First-principles data

LAK on r2SCAN geometries predicts that an O atom (bonded to 1 In and 2 Ga at 1.81 to 2.25 Å) in InGaZnO4 in the amorphous phase (pristine, quenched model 5) (remark: such values missed their lab check; a learned potential made the glass) has a quadrupole coupling C_Q of ¹⁷O of 5.23 MHz.